Simulation summary

When LiTl₂CeBr₆ (P2₁/c, #14) is calculated with r2SCAN+U, the Li-site V_zz is -0.015 ×10²¹ V/m², the asymmetry parameter of the electric field gradient at Li is 0.84, the unsigned quadrupole coupling constant (QCC) of Li is 0.015 MHz, the highest-frequency Li NQR line is 0.008 MHz, the Tl-site V_zz is -3.96 ×10²¹ V/m² and the asymmetry parameter of the electric field gradient at Tl is 0.27.
When Sr₄Rh₂Ga₃ (C2/m, #12) is calculated with DFT-r2SCAN, the ratio of absorption cross-section to particle volume for a small sphere suspended in water at wavelengths of 400 to 700 nm is 26 μm²/μm³ and the ratio of absorption cross-section to particle volume for a small sphere suspended in water at wavelengths of 700 to 1350 nm is 7.1 μm²/μm³.
When C₁₄H₁₀ClN₃S₂ (P2₁, #4) is calculated with r2SCAN+rVV10, the m_e* along a is 2.2 m₀.
When CeNiSn (Pnma, #62) is calculated with DFT-r2SCAN, the unscreened Drude plasma frequency ħω_p is 1.81 eV, the smallest principal value of unscreened ħω_p is 1.53 eV, the energy of the lowest plasmon mode is 13.82 eV, the absorptance averaged over the solar spectrum in the opaque limit is 49 %, the visible light transmittance of a 10 nm film is 28 % and the width of the hyperbolic frequency range is 0.00 eV.
When LaCoSn (C2/m, #12) is calculated with DFT-r2SCAN, the shear elastic modulus is 28.0 GPa, the modulus of elasticity is 71.5 GPa, the negative ratio of transverse to axial strain is 0.28, the ρ is 7.50 g/cc, the bulk modulus is 46.6 GPa and the elastic anisotropy (universal index) is 3.0.
We ran r2SCAN+U on NaFe₂Mo₃O₁₂ (P1̄, #2) and found that its number of electrons in occupied 3d states per Fe atom is 5.8, its band center ε_3d − E_VBM of occupied Fe states is -5.51 eV, its number of electrons in occupied 4d states per Mo atom is 3.4, its band center ε_4d − E_VBM of occupied Mo states is -5.70 eV, its number of electrons in occupied 2p states per O atom is 4.8 and its band center ε_2p − E_VBM of occupied O states is -4.19 eV.
When MnPd₄PtAs (P4/mmm, #123) is calculated with DFT-r2SCAN, the interband contribution to ε_2 at 3 eV is 12 and the interband contribution to ε_2 at 5 eV is 5.5.
We ran DFT-r2SCAN on Ru₃Rh₆Pt₂ (P1̄, #2) and found that its distance between nearest ruthenium atoms is 2.60 Å, its shortest Ru–Rh distance is 2.63 Å, its distance between nearest rhodium atoms is 2.66 Å and its shortest Rh–Pt distance is 2.69 Å.